DFT results

compound  system  functional  remark  result
In-Zn-O in the amorphous phase (In:Zn at. ratio 1:2)  19 non-hydroxyl O atoms (those within 4 Å of the defect) at an O vacancy holding two H (charge +2; as one H on metal and a hydroxyl; the missing O was bonded to 1 In and 3 Zn; nearest metals Zn at 1.9 Å, Zn at 2.0 Å, In at 2.2 Å, Zn at 2.2 Å and Zn at 2.8 Å)  r²SCAN  not checked against measurements; a learned potential made the glass; without the cell's charged background, about 0.2 eV higher per unit of positive charge  mean initial-state O 1s binding-energy shift (relative to the same atoms without the defect) 0.09 eV
amorphous In-Ga-Zn oxide (In:Ga:Zn = 3:2:1)  18 non-hydroxyl O atoms (those within 4 Å of the defect) at an O vacancy holding two H (charge +2; as one H on metal and a hydroxyl; the missing O was bonded to 2 In, 1 Ga and 1 Zn; nearest metals Zn at 1.8 Å, Ga at 1.9 Å, In at 2.8 Å, In at 2.8 Å and In at 3.2 Å)  r²SCAN  not checked against measurements; a learned potential made the glass; without the cell's charged background, about 0.2 eV higher per unit of positive charge  mean initial-state O 1s binding-energy shift (relative to the same atoms without the defect) 0.20 eV
amorphous InGaZnO_x (In/Ga/Zn molar ratio 1/3/6)  11 non-hydroxyl O atoms (those within 4 Å of the defect) at interstitial H (charge +1; as a hydroxyl; nearest metals Ga at 2.2 Å, Zn at 2.3 Å, Zn at 2.3 Å, Zn at 2.7 Å and Zn at 2.8 Å)  r²SCAN  not checked against measurements; a learned potential made the glass; includes a lasting rearrangement of the glass; without the cell's charged background, about 0.2 eV higher per unit of positive charge  mean initial-state O 1s binding-energy shift (relative to the same atoms without the defect) 0.16 eV
a-Al₂O₃/a-In₃GaZn₂O₈ stack  model's 2 O atoms bonded to two Al and one Ga in the amorphous Al2O3 in a stack  PBEsol on HSE06 geometries  atoms' shifts narrowly missed their lab check; one small model of the interface  mean initial-state O 1s binding-energy shift (relative to the mean line inside the amorphous Al2O3) 0.26 eV; lowest initial-state O 1s binding-energy shift (relative to the mean line inside the amorphous Al2O3) -0.12 eV; highest initial-state O 1s binding-energy shift (relative to the mean line inside the amorphous Al2O3) 0.63 eV
In-Zn-O in the amorphous phase (In:Zn at. ratio 5:1)  12 non-hydroxyl O atoms (those within 4 Å of the defect) at interstitial H (charge -1; as a hydroxyl; nearest metals Zn at 2.4 Å, In at 2.6 Å, In at 2.9 Å, In at 3.0 Å and In at 3.0 Å)  r²SCAN  not checked against measurements; a learned potential made the glass; the structure isn't a minimum in HSE06; it may ionize in a larger cell; metals trap two of the electrons, and in HSE06 such forms are almost never as stable as charge +1; includes a lasting rearrangement of the glass; without the cell's charged background, about 0.2 eV higher per unit of positive charge  mean initial-state O 1s binding-energy shift (relative to the same atoms without the defect) -0.11 eV
In-Ga-O in the amorphous phase (In:Ga at. ratio 1:1)  21 non-hydroxyl O atoms (those within 4 Å of the defect) at an O vacancy holding two H (charge +2; as one H on metal and a hydroxyl; the missing O was bonded to 2 In and 2 Ga; nearest metals Ga at 2.0 Å, In at 2.3 Å, Ga at 2.3 Å, In at 3.0 Å and In at 3.3 Å)  r²SCAN  not checked against measurements; a learned potential made the glass; without the cell's charged background, about 0.2 eV higher per unit of positive charge  mean initial-state O 1s binding-energy shift (relative to the same atoms without the defect) 0.14 eV
amorphous Ga-Zn oxide (Ga:Zn = 2:1)  13 non-hydroxyl O atoms (those within 4 Å of the defect) at interstitial H (charge +1; as a hydroxyl; nearest metals Ga at 2.5 Å, Zn at 2.6 Å, Ga at 3.2 Å, Zn at 3.3 Å and Ga at 3.3 Å)  r²SCAN  not checked against measurements; a learned potential made the glass; includes a lasting rearrangement of the glass; without the cell's charged background, about 0.2 eV higher per unit of positive charge  mean initial-state O 1s binding-energy shift (relative to the same atoms without the defect) 0.11 eV
amorphous InGaZnO_x (In/Ga/Zn molar ratio 10/1/1)  14 O atoms (those within 4 Å of the defect) at an O vacancy holding one H (charge +1; as H on metal; the missing O was bonded to 3 In and 1 Zn; nearest metals In at 2.2 Å, In at 2.3 Å, Zn at 2.7 Å, In at 2.7 Å and Zn at 3.6 Å)  r²SCAN  not checked against measurements; a learned potential made the glass; without the cell's charged background, about 0.2 eV higher per unit of positive charge  mean initial-state O 1s binding-energy shift (relative to the same atoms without the defect) 0.09 eV
amorphous In-Zn oxide (In:Zn = 1:5)  10 O atoms (those within 4 Å of the defect) at an O vacancy holding one H (charge +1; as H on metal; the missing O was bonded to 4 Zn; nearest metals Zn at 1.9 Å, Zn at 2.0 Å, Zn at 2.0 Å, Zn at 2.6 Å and In at 3.0 Å)  r²SCAN  not checked against measurements; a learned potential made the glass; without the cell's charged background, about 0.2 eV higher per unit of positive charge  mean initial-state O 1s binding-energy shift (relative to the same atoms without the defect) 0.18 eV
amorphous In-Ga-Zn oxide (In:Ga:Zn = 1:2:1)  12 O atoms (those within 4 Å of the defect) at interstitial H (charge -1; as H on metal; nearest metals In at 1.7 Å, Ga at 2.5 Å, Ga at 3.1 Å, Ga at 3.1 Å and In at 3.2 Å)  r²SCAN  not checked against measurements; a learned potential made the glass; usually not the lowest form at this charge; without the cell's charged background, about 0.2 eV higher per unit of positive charge  mean initial-state O 1s binding-energy shift (relative to the same atoms without the defect) -0.16 eV
Ga-Zn-O in the amorphous phase (Ga:Zn at. ratio 1:2)  13 O atoms (those within 4 Å of the defect) at an O vacancy holding one H (charge +1; as H on metal; the missing O was bonded to 1 Ga and 2 Zn; nearest metals Ga at 1.8 Å, Zn at 1.9 Å, Zn at 2.6 Å, Zn at 3.4 Å and Ga at 3.4 Å)  r²SCAN  not checked against measurements; a learned potential made the glass; without the cell's charged background, about 0.2 eV higher per unit of positive charge  mean initial-state O 1s binding-energy shift (relative to the same atoms without the defect) 0.14 eV
In-Zn-O in the amorphous phase (In:Zn at. ratio 1:3)  81 O atoms, defect-free, quenched sample 7  r²SCAN  not checked against measurements; a learned potential made the glass  mean initial-state O 1s binding-energy shift (of the 14 bonded to 2 In and 2 Zn, relative to the mean of all) 0.17 eV; mean initial-state O 1s binding-energy shift (of the 8 bonded to 3 In and 1 Zn, relative to the mean of all) -0.10 eV; mean initial-state O 1s binding-energy shift (of the 4 bonded to 1 In and 2 Zn, relative to the mean of all) -0.39 eV; mean initial-state O 1s binding-energy shift (of the 33 bonded to 1 In and 3 Zn, relative to the mean of all) 0.04 eV; mean initial-state O 1s binding-energy shift (of the 17 bonded to 4 Zn, relative to the mean of all) 0.00 eV
a-Al₂O₃/a-InGaZnO₄ stack  model's 2 O atoms bonded to three Al and one Ga in the amorphous Al2O3 in a stack  PBEsol on HSE06 geometries  atoms' shifts narrowly missed their lab check; one small model of the interface  mean initial-state O 1s binding-energy shift (relative to the mean line inside the amorphous Al2O3) 1.12 eV; lowest initial-state O 1s binding-energy shift (relative to the mean line inside the amorphous Al2O3) 0.89 eV; highest initial-state O 1s binding-energy shift (relative to the mean line inside the amorphous Al2O3) 1.36 eV
Ga-Zn-O in the amorphous phase (Ga:Zn at. ratio 5:1)  13 O atoms (those within 4 Å of the defect) at an O vacancy (charge +2; the missing O was bonded to 3 Ga; nearest metals Ga at 1.9 Å, Ga at 2.6 Å, Ga at 2.8 Å, Ga at 3.0 Å and Ga at 3.0 Å)  r²SCAN  not checked against measurements; a learned potential made the glass; includes a lasting rearrangement of the glass; without the cell's charged background, about 0.2 eV higher per unit of positive charge  mean initial-state O 1s binding-energy shift (relative to the same atoms without the defect) 0.22 eV